Simulation summary

Crystal	Case	Theory	Remark	Result
amorphous indium zinc oxide with an atomic In:Zn ratio of 2:1	H atom (neighbours Zn at 1.70 Å (which has 3 O), In at 2.15 Å (5 O); nearest O at 2.58 and 2.64 Å; H at 1.70 Å) at two interstitial H from a split H2 (charge 0; as one H on metal and a hydroxyl; the metals nearest to either H are Zn at 1.7 Å, In at 2.1 Å, In at 2.6 Å, In at 2.8 Å and In at 2.9 Å)	HSE06 on r2SCAN geometries	such values missed their lab check, which had only other elements; a learned potential made the glass	quadrupole coupling C_Q of ²H 0.035 MHz; field-gradient asymmetry η 0.53
an isolated pair of neutral Re and Tl atoms	lowest electronic state found, relative to the separate atoms	scalar-relativistic LDA	not checked against measurements; lacks spin-orbit coupling, which matters here	interaction energy (2 Å apart) 2.761 eV; interaction energy (2.2 Å apart) -0.214 eV; interaction energy (2.4 Å apart) -1.536 eV; interaction energy (2.6 Å apart) -1.988 eV
reaction cyclo[CCHCH2CH2CHCHCHCH]* → cyclo[CCHCH2CHCHCHCHCH]* + H* on Al/Cu-terminated θ-CuAl2(101)	-	rev-vdW-DF2	this method missed its lab check; the barrier may be too low, as DFT didn't follow the whole path	activation barrier from the adsorbed reactant 1.31 eV
amorphous indium gallium oxide with an atomic In:Ga ratio of 2:1	O atom (bonded to 2 In and 1 Ga; 2.57 Å from the defect) at an O vacancy holding one H (charge +1; as H on metal; the missing O was bonded to 4 In; nearest metals In at 2.1 Å, In at 2.1 Å, In at 2.4 Å, In at 2.5 Å and Ga at 3.4 Å)	r2SCAN	not checked against measurements; a learned potential made the glass; without the cell's charged background, about 0.2 eV higher per unit of positive charge; with the core hole its sign may differ	initial-state O 1s binding-energy shift (relative to its element's mean in the defect-free film) 0.40 eV; initial-state O 1s binding-energy shift (relative to the same atom without the defect) 0.04 eV